DFT results

DFT (PBEsol) run on YWO4(010) surface [C2/c], 16.4 Å film finished: density of states N(E) averaged over approximately EF ± 0.2 eV = 0.581 states/eV per atom
BEEF-vdW run on MoAgCl6 [R-3], Ta(Mo), 1 in 4 finished: density of states N(E) averaged over approximately EF ± 0.4 eV = 0.367 states/eV per atom, spin polarisation near the Fermi level = 89.34 %, total spin moment ms of the cell = 3 μ_B, maximum local spin moment = 0.920 μ_B